Computed values

- TlSCN [Pbcm]: r2SCAN shifted to the HSE06 gap refractive index at 589 nm (along a) 2.39, refractive index at 589 nm (along b) 2.44, refractive index at 589 nm (along c) 2.09
- C6H9BrN4O [P-1]: r2SCAN+rVV10 energy above hull 219 meV/atom, cohesive energy 4.52 eV/atom, density 1.79 g/cm³
- CrHf3Se6 [R-3]: r²SCAN states at Fermi level with spin-orbit coupling 0.29 per eV per atom
- MgCd2UO6 [P21/c]: r²SCAN r2SCAN gap without the coupling 1.97 eV
- Hf(SeO3)2 [R3]: r2SCAN+rVV10 hole mass (in the ab plane) 1.9 m_e, hole mass (along c) 1.0 m_e
- Ra2SrUO6 [P21/c]: r2SCAN shifted to the HSE06 gap onset of direct absorption at 1 per μm 4.76 eV, calculated onset above band gap 0.60 eV, onset of direct absorption at 10 per μm 5.14 eV, direct absorption at 589 nm 0.00 per μm, efficiency of an ideal solar cell 0.5 μm thick by direct absorption 0.0 %
- Nb3Rh2Ir3 [Pmmm]: r²SCAN plasma frequency 4.92 eV, rms Fermi velocity 4.27 ×10⁵ m/s, resistivity times mean free path 9.91 ×10⁻¹⁶ Ω m², lowest plasma frequency 4.05 eV, highest plasma frequency 5.33 eV, resistivity times mean free path along best axis 8.47 ×10⁻¹⁶ Ω m²
- BaAg4Al [P-6m2]: r²SCAN absorption of a small sphere in water (400 to 700 nm) 34 μm²/μm³, absorption of a small sphere in water (700 to 1350 nm) 3.0 μm²/μm³
- kutnohorite CaMn(CO3)2: r2SCAN+U mean Bader basin volume (Ca) 11.9 Å³, mean Bader basin volume (Mn) 10.0 Å³, mean Bader basin volume (C) 3.1 Å³, mean Bader basin volume (O) 14.0 Å³
- MnNbVO6 [Pca21]: r2SCAN+U shifted to the HSE06 gap refractive index at 589 nm (along a) 2.66, refractive index at 589 nm (along b) 2.90, refractive index at 589 nm (along c) 2.86
- Mg5In4 [I4/mmm]: r²SCAN resistivity times mean free path along worst axis 11.1 ×10⁻¹⁶ Ω m²
- HgZnO2 [Pna21]: r²SCAN field gradient Vzz (Zn) -3.21 ×10²¹ V/m², field gradient's asymmetry (Zn) 0.54, quadrupole coupling size (Zn) 9.48 MHz, highest NQR line (Zn) 2.71 MHz